## Al3Ti (space group I4/mmm), isolated 1.83 nm thick (112) slab, D022 structure, 8 atomic planes, 300 K, transport direction [11-1]
r2SCAN results
remark: not checked against measurements; magnetic here, unlike the bulk, perhaps spuriously; functionals differ widely on its moments
conductance per unit width in the ballistic limit (Fermi energy shifted by -0.2 eV): 9.32 G₀/nm
conductance per unit width in the ballistic limit (Fermi energy shifted by -0.1 eV): 8.75 G₀/nm
conductance per unit width in the ballistic limit (Fermi energy shifted by +0.1 eV): 8.48 G₀/nm
conductance per unit width in the ballistic limit (Fermi energy shifted by +0.2 eV): 7.42 G₀/nm

## O vacancy next to 2 substitutional N on 2 neighboring O sites, near the interface of amorphous SiO2 on amorphous InGaZnO4, at a depth of 0.8 Å in amorphous InGaZnO4 from interface 1
HISS results
remark: one site in one model; a metastable level in HSE06; involves a charge at which two N have bonded as N2 or its anion; includes a wider rearrangement of the stack; an unsure charge correction; its depth differs with its charge; the same calculation in HSE06 missed its lab check
(+2/+1) charge transition level above the VBM of amorphous InGaZnO4: 1.48 eV

## amorphous 3:1:1 indium-gallium-zinc oxide, O atom (bonded to 1 In and 3 Zn; 3.93 Å from the defect) at an O vacancy with one H 3.6 Å away (charge -1; as H on metal; the missing O was bonded to 2 In and 1 Zn; the metals nearest to the vacant site are In at 1.6 Å, In at 2.1 Å, In at 2.2 Å, Zn at 2.6 Å and Zn at 3.1 Å)
r2SCAN results
remark: such values missed their lab check; a learned potential made the glass; it may ionize in a larger cell; metals trap two of the electrons, and in HSE06 such forms are almost never as stable as charge +1; the sign means little, as η is near 1
¹⁷O quadrupole coupling constant (C_Q): 2.41 MHz
asymmetry parameter of the nuclear quadrupole interaction: 0.97

## RuTi (space group Pm-3m), N trapped at a vacancy of Ru, N next to 1 Ru and 4 Ti
r2SCAN results
ħω_min of the three N normal modes (frozen host): 69 meV
N LVM energy (middle of 3 modes, fixed host): 69 meV
energy of the highest of the three local vibrational modes of N in a frozen host lattice: 71 meV